DFT results

SnTiHfS6 (#146); N12-SX; calculated E_g^dir 1.635 eV; harmonic average of the effective mass of holes over crystal directions 0.749 mₑ